Computed values

Within transition-state theory on optB88-vdW//r²SCAN+rVV10 (no better than guessing on published processes), the initial uptake of tetrakis(dimethylamido)hafnium after the inhibitor 1,3-dimethylimidazol-2-ylidene (100 Pa; a layer with a one-molecule gap in each cell wherever it stays) on bare W(110) as against amorphous HfO2 with 6.7 × 10¹⁴ OH/cm² (under 10 Pa of precursor) (remark: r2SCAN+rVV10 missed its lab check on sticking probabilities; first steps on ideal surfaces, not a film's selectivity; one patch of a glass that a learned potential made; this approach missed its lab check on selectivity; uptake on W(110) is rough) is found to have a log10 of the uptake rate ratio of W(110) to HfO2 at 150 °C of -5.0, a log10 of the uptake rate ratio of W(110) to HfO2 at 250 °C of -6.1 and a log10 of the uptake rate ratio of W(110) to HfO2 at 350 °C of -6.8.